First-principles data

PBE predicts that WGeSi (No. 107) has a D(E) averaged from about 0.2 eV below to about 0.2 eV above E_F of 0.164 states/eV per atom and an average v_F of 4.820 10⁵ m/s. PBEsol predicts that a sheet of TiMoTe4 (+1% uniaxial strain along a shortest lattice vector) has a D(E) averaged from about 0.2 eV below to about 0.2 eV above E_F of 0.697 states/eV per atom, a strain energy of 0.636 meV per atom and a 2D uniaxial stress σ (positive in tension) of 0.543 N/m. PBEsol gives Ag3In4Sn (No. 6) (-1% [001] uniaxial strain) a D(E) averaged from about 0.2 eV below to about 0.2 eV above E_F of 0.375 states/eV per atom, a strain energy of 0.319 meV per atom and a stress along the uniaxial loading direction (positive for tension) of -0.332 GPa. PBE gives NaLiSn4As4 (P2/m) (-1.6% biaxial strain in the (001) plane) a D(E) averaged from about 0.2 eV below to about 0.2 eV above E_F of 0.312 states/eV per atom, a strain energy of 3.902 meV per atom and a mean in-plane stress (negative in compression) of -1.616 GPa. PBEsol gives wolfram (No. 229) a D(E) averaged from about 0.2 eV below to about 0.2 eV above E_F of 0.450 states/eV per atom and an average v_F of 8.220 10⁵ m/s. RPBE predicts that PdNi5Sn2 (Pmm2) has a D(E) averaged from about 0.2 eV below to about 0.2 eV above E_F of 0.651 states/eV per atom. PBE+SOC gives TiW (No. 65) a D(E) averaged from about 0.2 eV below to about 0.2 eV above E_F of 1.367 states/eV per atom and an average v_F of 3.828 10⁵ m/s. PBEsol predicts that titanium(III) nitride (No. 194) (uniaxial strain ∥ [11-20]: +2%, transverse dimensions constant) has a D(E) averaged from about 0.2 eV below to about 0.2 eV above E_F of 0.557 states/eV per atom, a strain energy of 5.719 meV per atom and a stress along the uniaxial loading direction (positive for tension) of 9.817 GPa. PBE+D3(BJ) predicts that hexagonal close-packed aluminium has a D(E) averaged from about 0.2 eV below to about 0.2 eV above E_F of 0.404 states/eV per atom and an average v_F of 15.16 10⁵ m/s. LDA+SOC gives a sheet of TiS2 a D(E) averaged from about 0.2 eV below to about 0.2 eV above E_F of 0.139 states/eV per atom. PBE+D3(BJ) predicts that AgSbPCl (No. 38) (at 1.5 GPa) has a D(E) averaged from about 0.2 eV below to about 0.2 eV above E_F of 0.192 states/eV per atom. PBE gives RuNi2Cu2 (No. 12) a D(E) averaged from about 0.2 eV below to about 0.2 eV above E_F of 1.032 states/eV per atom, a spin polarization near E_F of -24.60 % and a largest local magnetic moment (spin contribution) of 1.053 Bohr magnetons. LAK gives In2Sb2SeSTe4 (Imm2) a D(E) averaged from about 0.2 eV below to about 0.2 eV above E_F of 0.312 states/eV per atom. MS2 predicts that CuPt-type GaAs0.5Sb0.5 has a D(E) averaged from about 0.2 eV below to about 0.2 eV above E_F of 0.014 states/eV per atom. LDA gives L12 TiPt3 (Pm-3m) a D(E) averaged from about 0.2 eV below to about 0.2 eV above E_F of 0.434 states/eV per atom, an average v_F of 2.604 10⁵ m/s, an isotropic shear modulus μ (Hill approximation) of 130.6 GPa, a polycrystalline Young's modulus (Hill) of 339.8 GPa, a second-order elastic constant C11 of 410.0 GPa and a second-order elastic constant C12 of 221.4 GPa. PBEsol predicts that Ag2Ni3Sn2 (No. 12) (-3.6% (001) biaxial strain) has a D(E) averaged from about 0.2 eV below to about 0.2 eV above E_F of 0.605 states/eV per atom, a strain energy of 12.80 meV per atom and a mean in-plane stress (negative in compression) of -2.804 GPa.